Calculated properties

We ran optB86b-vdW on r2SCAN geometries on Al diffusing by the vacancy mechanism in Hf (hafnium) (P6_3/mmc) (substituting for Hf, as a complex with a vacant Hf site) (remark: not checked against measurements) and found that its migration energy in the (001) plane is 0.98 eV, its upper bound on the migration barrier for three-dimensional diffusion is 1.10 eV, its highest transition-state energy among the impurity hops, referenced to the ground-state impurity–vacancy complex is 0.98 eV and its impurity–vacancy binding energy (positive if attractive) is 0.00 eV.

We ran GGA-PBEsol on diffusion of the Si vacancy along the coincidence interface of B20 CoSi(001) with Ti-terminated TiN(111) (matched at 6:15 surface cells, rotated by 0°, TiN strained by 1.5% and -2.4%) (remark: the same calculation in r2SCAN missed its lab check; an idealized interface; not relaxed in its magnetic state; the interface was relaxed in a higher electronic state) and found that its activation energy for migration along [100] is 1.56 eV, its activation energy for migration along [010] is 1.79 eV, its lowest-direction migration energy relative to bulk is 0.52 eV and its migration barrier in the easiest direction minus the bulk's, plus the segregation energy is -0.53 eV.

We ran GGA-PBEsol on F_i migration in A-lanthanum oxide (path: the lowest for long-range travel within one plane, charge -1) (remark: not checked against measurements) and found that its diffusion energy barrier is 1.24 eV, its ΔV_m (> 0 if the migration barrier rises under compression) is 22.1 Å3, its strain derivative of the migration barrier for biaxial strain in the (001) plane (tensile positive) is 111 meV/%, its (∂E_m/∂ε)_min over orientations, uniaxial stress along [100], tension positive is 4 meV/% and its upper limit over orientations of the slope of hopping barrier versus tensile strain, uniaxial loading along [100] is 58 meV/%.

We ran RPBE on B_i migration in Au (gold) (path: the lowest for long-range travel) and found that its diffusion energy barrier is 0.60 eV.

When Cu diffusing by the vacancy mechanism in Ta2C (tantalum hemicarbide) (P-3m1) (substituting for Ta, as a complex with a vacant Ta site) is calculated with optB86b-vdW on r2SCAN geometries (remark: not checked against measurements; activation energies built on it missed their lab check), the migration energy in the (001) plane is 3.02 eV, the upper bound on the migration barrier for three-dimensional diffusion is 3.30 eV and the highest transition-state energy among the impurity hops, referenced to the ground-state impurity–vacancy complex is 3.00 eV.

When Co migration by the vacancy mechanism in Ti2AlC (P63/mmc) (on Al's site, paired with a vacancy of Al) is calculated with optB86b-vdW on r2SCAN geometries (remark: not checked against measurements; a lower path may be missing; activation energies built on it missed their lab check), the migration energy in the (001) plane is 0.85 eV and the highest transition-state energy among the impurity hops, referenced to the ground-state impurity–vacancy complex is 0.35 eV.

When B_i migration in diamond (carbon) (path: the lowest for long-range travel, charge +1) is calculated with GGA-PBEsol, the diffusion energy barrier is 0.67 eV.

We ran RPBE on the Al adatom on fcc Al(311) (in a larger cell of 132 sites, ideal cut) (remark: the same calculation in r2SCAN missed its lab check; a lower path may exist; no saddle was resolved above the path's highest minimum; the saddle point is unconfirmed) and found that its activation energy for migration across [0-11] is 0.75 eV.

When W_i migration in Ti2N (dititanium nitride) (P4_2/mnm) is calculated with RPBE on r2SCAN geometries (remark: not checked against measurements), the E_m along [110] is 0.59 eV, the E_m (3D) is 0.69 eV, the transition-state solution energy of W, highest saddle, vs. elemental bulk W is 6.90 eV, the true interstitial energy above the ground-state configuration on a host lattice site is 0.38 eV and the direct interstitial hopping barrier (no intermediate substitutional configuration) is 0.31 eV.

When Ru diffusing by the vacancy mechanism in NbN (niobium nitride) (P-6m2) (substituting for N, as a complex with a vacant N site) is calculated with RPBE on r2SCAN geometries (remark: not checked against measurements; a lower path may be missing; activation energies built on it missed their lab check), the migration energy in the (001) plane is 3.11 eV and the highest transition-state energy among the impurity hops, referenced to the ground-state impurity–vacancy complex is 2.00 eV.

When the vacancy left by removing one Zr atom from the Si/Zr-terminated (001) surface of CrB-type ZrSi (without surface reconstruction) is calculated with r2SCAN meta-GGA (remark: this method missed its lab check on pure metals' adatoms; a lower path may exist; uses lower magnetic states in which it wasn't relaxed; this ideal face wouldn't be stable in equilibrium), the activation energy for migration across [100] is 3.88 eV and the activation energy for diffusion perpendicular to [100] (formation + migration), stoichiometric crystal at 300 °C is 4.51 eV.

We ran r2SCAN meta-GGA on Al on Sc's site paired with one Sc vacancy in intermetallic Al2Sc (Fd-3m) (remark: this method missed its lab check on diffusion in compounds) and found that its diffusion energy barrier is 1.26 eV and its activation energy for diffusion (formation + migration), stoichiometric crystal at 300 °C is 4.93 eV.

When In migration by the vacancy mechanism in fluorite-type CoSi2 (Fm-3m) (path: the lowest for long-range travel, on Co's site, paired with a vacancy of Co) is calculated with r2SCAN meta-GGA (remark: not checked against measurements), the diffusion energy barrier is 3.20 eV, the ΔV_m (> 0 if the migration barrier rises under compression) is 5.6 Å3, the biaxial strain sensitivity of the activation energy for migration, (001) plane, tension positive, signed minimum over orientations is -100 meV/%, the strain derivative of the migration barrier for biaxial strain in the (001) plane (tensile positive), maximum over orientations is 16 meV/%, the (∂E_m/∂ε)_min over orientations, uniaxial stress along [100], tension positive is -61 meV/% and the upper limit over orientations of the slope of hopping barrier versus tensile strain, uniaxial loading along [100] is 11 meV/%.

When Pt vacancy in Pt2Al3 (P-3m1) is calculated with GGA-PBEsol (remark: the same calculation in r2SCAN missed its lab check on diffusion in compounds; a lower path may exist), the activation energy for migration along [001] is 3.01 eV and the activation energy for diffusion along c (formation + migration), stoichiometric crystal at 300 °C is 4.52 eV.

When P_i migration in CaF2 (calcium fluoride) (Fm-3m) (path: the lowest for long-range travel within one plane, charge -1) is calculated with GGA-PBEsol (remark: not checked against measurements), the diffusion energy barrier is 0.13 eV.

We ran RPBE on Al on Mo's site paired with one Mo vacancy in intermetallic Al5Mo (R-3c) (remark: the same calculation in r2SCAN missed its lab check on diffusion in compounds) and found that its E_m in the basal plane is 3.54 eV, its Q⊥c (formation plus migration), stoichiometric crystal at 300 °C is 5.24 eV, its migration energy in the basal plane, referenced to the lowest-energy metastable state on the migration path is 3.42 eV, its activation energy for migration along [001] is 4.06 eV, its activation energy for diffusion along c (formation + migration), stoichiometric crystal at 300 °C is 5.75 eV and its migration energy along c, referenced to the lowest-energy metastable state on the migration path is 3.93 eV.

We ran RPBE on interstitial Si in Pd2Si (P-62m) (remark: the same calculation in r2SCAN missed its lab check on diffusion in compounds; a lower path may exist; the crystal distorts easily, so it may depend on the cell) and found that its E_m in the basal plane is 2.88 eV and its Q⊥c (formation plus migration), stoichiometric crystal at 300 °C is 3.35 eV.

When Co-vacancy-assisted migration of Co-site Ta in hcp cobalt (P6_3/mmc) (path: the lowest for long-range travel) is calculated with RPBE, the diffusion energy barrier is 0.98 eV.

When diffusion of the Si self-interstitial along the (113) twin boundary in C54 TiSi2 (axes ordered a < b < c) is calculated with RPBE (remark: not checked against measurements; may depend on the cell's width), the activation energy for migration along [1-10] is 0.51 eV, the migration barrier in the plane, perpendicular to [1-10] is 0.51 eV, the lowest-direction migration energy relative to bulk is 0.43 eV and the migration barrier in the easiest direction minus the bulk's, plus the segregation energy is -1.36 eV.

When diffusion of the Al self-interstitial in bulk NiAl is calculated with RPBE+D4 (remark: the same calculation in r2SCAN missed its lab check; the defect's lowest form includes an antisite, and might come apart), the energy barrier for migration is 0.28 eV.

We ran r2SCAN meta-GGA on W diffusing by the vacancy mechanism in NbC (niobium carbide) (Fm-3m) (substituting for Nb, as a complex with a vacant Nb site) (remark: not checked against measurements; activation energies built on it missed their lab check) and found that its E_m (3D) is 4.62 eV and its highest transition-state energy among the impurity hops, referenced to the ground-state impurity–vacancy complex is 4.51 eV.

When N_i migration in MgO (magnesium oxide) (path: the lowest for long-range travel, charge +1) is calculated with r2SCAN meta-GGA (remark: not checked against measurements), the diffusion energy barrier is 2.38 eV and the ΔV_m (> 0 if the migration barrier rises under compression) is 0.0 Å3.

When H migration by the interstitial mechanism in zinc-blende SiGe (F-43m) (an ordered alloy, path: the lowest for long-range travel, charge +1) is calculated with GGA-PBEsol (remark: not checked against measurements), the diffusion energy barrier is 0.45 eV, the ΔV_m (> 0 if the migration barrier rises under compression) is -5.9 Å3, the biaxial strain sensitivity of the activation energy for migration, (001) plane, tension positive, signed minimum over orientations is 28 meV/%, the strain derivative of the migration barrier for biaxial strain in the (001) plane (tensile positive), maximum over orientations is 42 meV/%, the (∂E_m/∂ε)_min over orientations, uniaxial stress along [110], tension positive is 2 meV/% and the upper limit over orientations of the slope of hopping barrier versus tensile strain, uniaxial loading along [110] is 24 meV/%.

When diffusion of the Ni self-interstitial along the (111) twin boundary in MnP-type NiSi is calculated with RPBE (remark: not checked against measurements; a path might leave an antisite behind), the activation energy for migration along [1-10] is 1.92 eV, the migration barrier in the plane, perpendicular to [1-10] is 1.99 eV, the lowest-direction migration energy relative to bulk is 0.05 eV and the migration barrier in the easiest direction minus the bulk's, plus the segregation energy is -1.02 eV.